First-principles data

With r2SCAN+U+rVV10, we obtain for CsCo2Cl5 (P31m) a calculated band gap of 3.21 eV.